MoN2Ti3 [No. 12], (100) face, 8.5 Å thick film by r2SCAN+SOC => surface energy per unit area 1.77 J/m2
Al2Ru3Ta [No. 123], (110) face, 6.5 Å thick film by HSE06 (remark: doubtful: it includes the strain energy of another functional's geometry) => surface energy per unit area 2.81 J/m2
WMoIrAg [Pmm2], (010) surface, 11.2 Å film by r²SCAN => surface energy per unit area 2.19 J/m2
marcasite-type OsTe2, (010) face, 9.6 Å thick film by r2SCAN+rVV10 (remark: doubtful: it includes the strain energy of another functional's geometry) => surface energy per unit area 1.38 J/m2
YScTe3 [P21/m], (010) surface, 6.3 Å film by HISS+SOC (remark: doubtful: it includes the strain energy of another functional's geometry) => surface energy per unit area 0.65 J/m2
CoNi4Pd3 [No. 139], (100) face, 9.2 Å thick film by r²SCAN => surface energy per unit area 2.03 J/m2
ScSiZr [No. 129], (100) face, 8.0 Å thick film by SOGGA (remark: doubtful: it includes the strain energy of another functional's geometry) => surface energy per unit area 1.73 J/m2
Pd8Sn [No. 139], (110) face, 11.7 Å thick film by SevenNet-l3i5 (machine-learned potential) => surface energy per unit area 1.37 J/m2